PBE+D3(BJ) predicts that WMo2VS8 in Pmm2 (+1.5% biaxial strain in the (001) plane) has a density of states within about 0.4 eV of the Fermi level of 0.246 states/eV per atom, an energy relative to the unstrained cell of 3.215 meV/atom and a mean in-plane stress, positive in tension of 2.055 GPa.